DFT results

* fluorinated m-HfO2(-111) with 18.3 F/nm², reaction Hf(tfac)4* → Hf vacancy + Hf(tfac)4(g) (tfac = trifluoroacetylacetonate) at a top Hf atom (originally bonded to 6 F; already out on the surface, 6.3 Å from its lattice site), in a rebuilt form of the surface, 1.31 nm² cell: rev-vdW-DF2//r²SCAN+rVV10 (remark: not checked against measurements; crowded by its periodic images; includes a rearrangement of the surface; the surface has many rebuilt forms, and lower ones may exist; the surface is metastable, as it has a lower form) desorption energy of the etch product 2.57 eV